Calculated properties

Formula; Space group; System; Theory; Remark; Result
rhombohedral BiRuF6; R-3; -; HSE; -; highest spin moment of any atom 0.899 Bohr magnetons
rhombohedral Mn2MoN; R3m; -2% biaxial strain parallel to (11-20); HISS; doubtful: the cells may be in different spin or electronic states, so their differences needn't come from the stated change; highest spin moment of any atom 3.257 Bohr magnetons
monoclinic CoPtBr6; C2/m; AFM stacking of FM (001) layers; r2SCAN+rVV10; -; "highest spin moment of any atom 2.565 Bohr magnetons; total energy with respect to the ferromagnetically initialised solution -2.45 meV per Co atom"
ScVO3; Pnma; +1% uniaxial strain along [010]; Hartree-Fock; -; highest spin moment of any atom 1.712 Bohr magnetons
Ba2CuSi2O7; P-421m; at 2 GPa; r2SCAN0; -; highest spin moment of any atom 0.821 Bohr magnetons
monoclinic Sr2CuP2O8; C2/m; -; r²SCAN; -; "highest spin moment of any atom 0.673 Bohr magnetons; optical transition energy (median) 11.67 eV"
orthorhombic UPt; Cmcm; +3.6% biaxial strain parallel to (001); TM; doubtful: a label or description may not fit the structure that was computed; highest spin moment of any atom 1.566 Bohr magnetons
rhombohedral CoIn2GeO6; R3; -; HSE; -; highest spin moment of any atom 2.723 Bohr magnetons
monoclinic Cs2CuSnTeSe3; Cm; -; r²SCAN; -; highest spin moment of any atom 0.296 Bohr magnetons
orthorhombic Rb2MnBr4; Fmmm; +2% axial strain along [001] at fixed cross-section; optPBE-vdW; -; highest spin moment of any atom 4.325 Bohr magnetons
rhombohedral CrBiSe2; R-3m; lattice fixed to that of CrBiS2; HSE; -; highest spin moment of any atom 2.965 Bohr magnetons
cubic KNaMnH6; F-43m; -; LDA; -; highest spin moment of any atom 2.979 Bohr magnetons
cubic Mg6MnO8; Fm-3m; -; r²SCAN; -; highest spin moment of any atom 2.857 Bohr magnetons
orthorhombic UWB4; Cmmm; +3% biaxial strain parallel to (001); HSE; doubtful; "highest spin moment of any atom 1.718 Bohr magnetons; energy relative to the unstrained structure 29.14 meV/atom; average of the two in-plane principal stresses (tension taken as positive) 14.21 GPa"
FeBi2F8; C2/m; +0.5% biaxial strain in the (001) plane; r²SCAN; -; "highest spin moment of any atom 3.533 Bohr magnetons; energy relative to the unstrained structure 0.236 meV/atom; average of the two in-plane principal stresses (tension taken as positive) 0.544 GPa"
trigonal AgNiRhCl6; P-31m; lattice fixed to that of KNiRhCl6; vdW-DF-cx; -; highest spin moment of any atom 1.427 Bohr magnetons